Calculated properties

Q: What does transition-state theory on rev-vdW-DF2//r²SCAN+rVV10 give for the reaction AsCl3(g) → AsCl2* + Cl* (dissociative adsorption) at two bonded surface atoms (bare Ge and bare Ge) on otherwise H-covered Ge(110) (1.36 nm² cell) (remark: r2SCAN+rVV10 missed its lab check on barriers)?
A: The log10 of the rate in s⁻¹ per unoccupied site for gas-phase reactant at 1 Torr crossing the barrier at 300 °C is 4.2, the log10 of the rate in s⁻¹ per unoccupied site for gas-phase reactant at 1 Torr crossing the barrier at 400 °C is 3.8, the log10 of the rate in s⁻¹ per unoccupied site for gas-phase reactant at 1 Torr crossing the barrier at 500 °C is 3.5, the log10 of the rate coefficient in s⁻¹ for crossing the barrier out of the adsorbed state at 300 °C is 11.9, the log10 of the rate coefficient in s⁻¹ for crossing the barrier out of the adsorbed state at 400 °C is 11.9 and the log10 of the rate coefficient in s⁻¹ for crossing the barrier out of the adsorbed state at 500 °C is 12.0.

Q: What does r²SCAN+rVV10 give for the reaction [C4H9S]* + Mo(CO)6 → [C4H9S]Mo(CO)5* + CO at a full inhibitor layer of butanethiol (bound by BuSH → C4H9S* + ½ H2; 5.9 per nm²) on bare (110) face of molybdenum (1.54 nm² of surface per supercell) (remark: not checked against measurements; a structure isn't fully relaxed; from a constrained structure, not a true saddle)?
A: The apparent activation energy relative to the separated reactants is 4.50 eV and the Ea from the adsorbed state is 4.90 eV.

Task: estimate the detailed balance with unit sticking on optB88-vdW//rev-vdW-DF2 result for adsorbed MoOI on Si-terminated tetragonal MoSi2(112) (remark: the same calculation in rev-vdW-DF2 missed its lab check on binding energies).
Answer: lg(k_des/s⁻¹) at T = 200 °C -41.8, lg(k_des/s⁻¹) at T = 300 °C -31.3 and lg(k_des/s⁻¹) at T = 400 °C -23.8

Task: estimate the HSE06 on r²SCAN geometries result for an In atom (bonded to 6 O; 3.52 Å from the defect) at an O vacancy (charge 0; the missing O was bonded to 1 In, 1 Ga and 1 Zn; nearest metals Ga at 1.4 Å, Zn at 1.8 Å, In at 2.2 Å, Zn at 3.0 Å and In at 3.5 Å) in amorphous InGaZnO4 of low density (5.24 g/cm³) (remark: such values missed their lab check, which had only other elements; a learned potential made the glass; the sign means little, as η is near 1).
Answer: ¹¹⁵In quadrupolar coupling constant C_Q 196 MHz

Task: estimate the DD-RSH-CAM result for titanium incorporated on the zirconium sublattice (Ti_Zr) in ordered Hf0.5Zr0.5O2 [No. 65] (remark: this method missed its lab check on levels).
Answer: luminescence band width at 300 K for capture of a hole by the defect with charge -1 0.78 eV

Task: estimate the HSE06-D3(BJ)//r²SCAN+rVV10 result for the reaction O-H* + Ru(EtCp)2 → O-Ru(EtCp)* + EtCpH (Ru(EtCp)2 = bis(ethylcyclopentadienyl)ruthenium) at a full inhibitor layer of butyltrihydroxysilane (bound by Si(nBu)(OH)3 → SiC4H11O3* + H*; 2.8 per nm²), less one molecule per cell, on methylated a-SiO2 (SiOCH model) with 2.8 Si-CH3 and 1.4 OH per nm² (1.45 nm² of surface per supercell) (remark: not checked against measurements; one patch of a glass that a learned potential made; the slab may have a lower form).
Answer: apparent activation energy relative to the separated reactants 2.09 eV, Ea from the adsorbed state 3.05 eV, ΔE‡ shift of the TS level by the inhibitor (inhibited − uninhibited, best site on each) 0.85 eV, reaction energy with the products still adsorbed, referenced to the separated reactants 1.24 eV and overall reaction energy, separated reactants to separated products 2.05 eV

Q: What does transition-state theory on HSE06-D3(BJ)//r²SCAN+rVV10 give for the reaction N-H* + MoCl5 → N-MoCl4* + HCl at a full inhibitor layer of benzoic acid (bound by PhCOOH + NH2* → C7H5O2* + NH3; 4.3 per nm²) on amorphous Si3N4 film surface with NH2 and NH site densities of 4.3 and 4.3 nm⁻², respectively (1.16 nm² surface unit cell, gas-phase pressure of 10 Pa) (remark: not checked against measurements; a higher saddle may lie on the way; an unconfirmed saddle; its edge-sharing tetrahedra may be unusually reactive; its electronic state is in doubt; one patch of a glass that a learned potential made; the by-product is still bonded; the slab has a lower form; with estimated vibrations)?
A: The log10 of the net turnover frequency in s⁻¹ at 250 °C, neglecting competing reactions is -17.9, the log10 of the net turnover frequency in s⁻¹ at 400 °C, neglecting competing reactions is -14.3 and the log10 of the net turnover frequency in s⁻¹ at 550 °C, neglecting competing reactions is -12.1.

Q: What does RPBE on rescaled rev-vdW-DF2 geometries give for In in place of one Ta atom 0.8 Å below the Si-terminated TaSi2(10-12) surface (In relaxes off the site) (remark: the same calculation in rev-vdW-DF2 missed its lab check on pure metals)?
A: The energy change on replacing one tantalum atom with indium drawn from gaseous InH3 less 3/2 H2, the removed atom going to solid tantalum is -0.18 eV and the solute segregation energy (zero at the corresponding site 4.2 Å deep, negative where this site is more stable) is -2.94 eV.

Q: What does DFT-PBEsol give for perovskite-type SrTiO3 in which calcium replaces 4 of the strontium atoms in 8 formula units (one quasi-random cell, stress-free, space group Pmm2, pseudocubic axes a ≤ b ≤ c, single domain at 0 K and fixed strain) (remark: the same calculation in r2SCAN+rVV10 missed its lab check; the perovskite cell's tilts and polarity may come from its cation order; a very soft mode makes the permittivity uncertain along one axis; the cell is polar, so this may be a frozen ferroelectric's response; omits the quantum motion that keeps real SrTiO3 non-polar)?
A: The average static dielectric constant is 173, the zero-frequency relative permittivity along a is 127, the εb(0) is 355 and the static k value in the c direction is 36.5.

Task: estimate the r²SCAN with HSE06 band edges result for the palladium interstitial (Pd_i) in zinc blende Ge0.5Si0.5 [No. 216] (under the most favourable growth conditions for the dopant, Δμ_Pd = -1.02 eV relative to the elemental phase) (remark: a lower state may be missing; the defect may not keep this charge in a larger cell; not checked against measurements).
Answer: ΔEf(q = +2) with the Fermi energy at the VBM 2.31 eV and ΔEf(q = +1) with the Fermi energy at the VBM 2.10 eV

Task: estimate the optB88-vdW//r²SCAN+rVV10 result for the reaction Ru(tmm)(CO)3 → C7H5O3Ru* + H* (by C-H scission; Ru(tmm)(CO)3 = tricarbonyl(trimethylenemethane)ruthenium) at a full inhibitor layer of trimethoxy(propyl)silane (bound by Si(nPr)(OMe)3 → SiC6H15O3* + ½ H2; 1.8 per nm²) on bare Pt(111) (1.67 nm² cell) (remark: not checked against measurements).
Answer: reaction energy with the products still adsorbed, referenced to the separated reactants 0.13 eV

Q: What does TASK on r²SCAN geometries give for Bi-doped 4H-SiC (P6₃mc, 3.0×10²¹ cm⁻³, 6.25% of C sites substituted) (charge-neutral periodic doping, hexagonal site bonded to 4 silicon atoms, cell fixed to the undoped r2SCAN lattice, dopant site symmetry 3m, no spin-orbit interaction) (remark: not checked against measurements; another form is close in energy, and other methods may prefer it; the valence band edge is ill-defined)?
A: The computed mean energy of the second-lowest minority-spin impurity band in the gap (above the valence band edge) is 1.39 eV, the computed bottom of the second-lowest minority-spin impurity band in the gap (above the valence band edge) is 0.52 eV, the computed top of the second-lowest minority-spin impurity band in the gap (above the valence band edge) is 2.52 eV, the filling of the second-lowest minority-spin impurity band in the gap is 96 %, the share on Bi of the second-lowest minority-spin impurity band in the gap is 33 % and the projection of the second-lowest minority-spin in-gap impurity band onto the atoms adjacent to Bi is 23 %.

Task: estimate the ωB97M-V//ωB97X-D3(BJ) result for the gas-phase dissociative ionization e⁻ + SiEtCl → SiCl⁺ + C2H5 + 2 e⁻ (remark: not checked against measurements).
Answer: thermochemical reaction threshold ΔE(0 K) 10.13 eV

Q: What does transition-state theory on r²SCAN+rVV10 give for the reaction [C4H10O3P]H* + MoO2Cl2 → [C4H10O3P]MoOCl2(OH)* at a full inhibitor layer of butylphosphonic acid (bound by BuPO3H2 + OH* → PC4H10O3* + H2O; 4.5 per nm²), less one molecule per cell, on hydroxylated monoclinic ZrO2(-111) facet bearing 4.5 bridging OH groups per square nanometer (1.33 nm² surface unit cell, gas-phase pressure of 10 Pa) (remark: not checked against measurements; an unconfirmed saddle; the reference layer relaxed to a lower form; with estimated vibrations)?
A: The log10 of the pre-exponential factor for the reaction from the adsorbed state in s⁻¹ at 400 °C is 13.2 and the log k (base 10, k in s⁻¹) for the surface reaction from the adsorbed state at 400 °C is 0.4.

Q: What does ωB97M-V//ωB97X-D3(BJ) give for gaseous SnHI (name: hydridoiodotin)?
A: The E(cation//cation) − E(cation//neutral) is -0.15 eV and the ΔE for anion relaxation from the neutral equilibrium structure is -0.17 eV.

Q: What does r²SCAN+rVV10 give for AlCl3 adsorbed on bare rutile SnO2(110) (coverage 0.78 per nm², intact) (remark: partly dissociated, with a bond stretched by over 18%)?
A: The net QTAIM charge of the adsorbate is 0.37 e and the vacuum level shift upon adsorption is 0.48 eV.

Q: What does PBE0-D3(BJ) give for gaseous SiH3OCH(CH2N(CH3)2)(CH3)?
A: The electric dipole moment is 3.50 D, the E(HOMO) is -6.76 eV, the computed HOMO/LUMO gap, ΔE(H-L) is 6.46 eV, the ZPVE is 521.3 kJ mol⁻¹ and the standard absolute entropy, 298 K is 417 J/(mol K).

Task: estimate the r²SCAN+rVV10 result for one N2 molecule in OSG (SiCOH) with two methyl groups per three Si atoms (modeled as Si27C18O45H54) (deepest energy well in a single cell, centered 2.82 Å from the closest atom of the undisturbed matrix, with a closest contact of 2.68 Å between N and H) (remark: not checked against measurements; the glass is a bond-switching model).
Answer: dissolution energy (referenced to the free gas, negative if favorable) -0.26 eV and zero-point vibrational energy (ZPVE) correction to the solution energy 0.02 eV

Q: What does PBEsol (partly with r²SCAN force constants) + T-matrix and Boltzmann transport give for iron incorporated on the indium sublattice (Fe_In) in bixbyite indium oxide [No. 206] (In site symmetry S6, defect charge 0, 5 unpaired e⁻, N_def = 1e20 cm^-3) (remark: the same calculation in r2SCAN missed its lab check; leaves out scattering by the defect's spin or reorientation)?
A: The κ_lat at 300 K with boundary scattering (L = 20 nm) is 3.54 W/m-K, the κ_lat at 300 K with boundary scattering (L = 100 nm) is 5.93 W/m-K and the κ_lat at 300 K with boundary scattering (L = 1000 nm) is 9.95 W/m-K.

Q: What does B2GP-PLYP-D3(BJ)//ωB97X-D3(BJ) give for the Sc⁺ + OH + 2e⁻ product channel in the electron ionization of gas-phase Sc(OH) (remark: not checked against measurements)?
A: The thermochemical reaction threshold ΔE(0 K) is 11.36 eV.

Task: estimate the r²SCAN + SOC + Boltzmann transport with a constant mean free path result for Sn2Ru [No. 140] (r2SCAN-relaxed structure) (remark: not checked against measurements).
Answer: three-axis-averaged transverse orbital Δρ/ρ(0) at Bℓ = 100 T nm (ℓ the mean free path) 1.7 %, three-axis-averaged transverse orbital Δρ/ρ(0) at Bℓ = 1000 T nm (ℓ the mean free path) 45 %, orbital Δρ/ρ (B ∥ I, three-axis average, Bℓ = 100 T nm) 1.5 % and orbital Δρ/ρ (B ∥ I, three-axis average, Bℓ = 1000 T nm) 25 %

Task: estimate the DFT (LDA) result for wurtzite GaN with Sc on 8.33% of the cation sites ((0001) film at +1% biaxial strain, one quasi-random Ga44Sc4N48 cell, uniform polarization reversal through the layered hexagonal structure) (remark: not checked against measurements).
Answer: polarization switching barrier 458.6 meV per formula unit and energy offset of the reversed-polarization state from the starting state, without dopant migration -0.1 meV per formula unit

Task: estimate the DFT-r2SCAN result for an In atom (bonded to 5 O and 1 H; to 5 O without the defect; 2.12 Å from the defect) at an O vacancy holding one H (charge +1; as H on metal; the missing O was bonded to 4 In; nearest metals In at 2.1 Å, In at 2.2 Å, In at 2.3 Å, Ga at 3.3 Å and In at 3.6 Å) in a-InGaO (In:Ga = 1:2) (remark: not checked against measurements; a learned potential made the glass; without the cell's charged background, about 0.2 eV higher per unit of positive charge; with the core hole its sign may differ).
Answer: initial-state In 1s core-level shift (CLS) from the mean In binding energy in the defect-free film 0.20 eV and defect-induced initial-state shift in the In 1s binding energy of the same atom 0.40 eV

Task: estimate the transition-state theory on r²SCAN+rVV10 result for the reaction O-H* + Hf(NEtMe)4 → O-Hf(NEtMe)3* + HNEtMe (first ligand exchange) on hydroxylated hexagonal La2O3(0001), with 10.0 OH per nm² (1.20 nm² cell) (remark: this method missed its lab check on barriers; crowded by its periodic images).
Answer: log10 of the rate coefficient in s⁻¹ for crossing the barrier out of the adsorbed state at 100 °C 10.3, log10 of the rate coefficient in s⁻¹ for crossing the barrier out of the adsorbed state at 200 °C 10.8, log10 of the rate coefficient in s⁻¹ for crossing the barrier out of the adsorbed state at 300 °C 11.2 and log10 of the rate coefficient in s⁻¹ for crossing the barrier out of the adsorbed state at 400 °C 11.4